Computed values

1. monoclinic zirconia in P2_1/c, #14, O_i-Hf_Zr, charge +1, spin 1/2, about C1 symmetry, nucleus: Zr with 8 O at 2.10 to 2.30 Å, 2.19 Å from the atom with the most spin: HSE (remark: this charge is never the stable one; the isotropic part lacks core polarization) b(⁹¹Zr) (axial hf coupling, A∥ = a + 2b) -0.29 MHz
2. HfZrO4 in Pc, La on Zr's site next to Ti on Hf's site, polar orthorhombic phase, Hf and Zr in alternate (001) planes, charge 0, spin 1/2, about C1 symmetry, nucleus: Zr with 7 O at 2.03 to 2.29 Å, 2.17 Å from the atom with the most spin: PBEsol on HSE06 geometries (remark: a lower, rearranged state exists; the isotropic part lacks core polarization) b(⁹¹Zr) (axial hf coupling, A∥ = a + 2b) -0.48 MHz